crystal	space group	case	functional	remark	result
Al2TaNbO8	Cm, monoclinic	under biaxial strain of +0.75% in the (001) plane	WC	-	V/N 12 Å^3/atom
CeZnCuO4	I4mm, tetragonal	-	LAK	doubtful: it includes the strain energy of another functional's geometry	formation enthalpy -2.2 eV/atom
Cs2Sr8Si3S5	Fmm2, orthorhombic	-	MACE-MPA-0 (machine-learned potential)	-	min. optical phonon freq. at Γ (imag. as negative) -25.80 cm-1
AgCuAs2Se2	Pmn2_1, orthorhombic	-	PET-OMat-S (machine-learned potential)	-	Voigt–Reuss–Hill shear modulus 14.17 GPa; Young's modulus (Voigt–Reuss–Hill average) 38.92 GPa
MAX-phase V2GaN	-	uniaxially strained by +1% along [0001]	DFT-PBE	-	D(E) averaged from about 0.2 eV below to about 0.2 eV above EF 0.792 states/eV per atom; strain energy per atom 0.798 meV/atom; axial stress under uniaxial loading (tensile positive) 1.906 GPa
Mn2PI	Cm	-	DFT-HSE06	-	calculated minimum direct energy gap 2.347 eV; largest local spin magnetic moment μ_spin 4.274 μ_B
TiW	Pm-3m, cubic	under biaxial strain of +0.5% in the (001) plane	PET-OMAD-S (machine-learned potential)	-	min. optical phonon freq. at Γ (imag. as negative) 259.4 cm-1
orthorhombic tridymite (SiO2)	C2221	+1% biaxial strain in the (001) plane	DFT-PBE	-	strain energy per atom 0.634 meV/atom; mean in-plane stress (negative in compression) 0.644 GPa